Computed values

1. InGaZnO4 quenched into the amorphous state at 270 K ps⁻¹, O atom (bonded to 1 Ga and 2 Zn at 1.78 to 1.92 Å), pristine structure from quench run 1: LAK on r²SCAN geometries (remark: such values missed their lab check; a learned potential made the glass) quadrupole coupling C_Q of ¹⁷O -4.66 MHz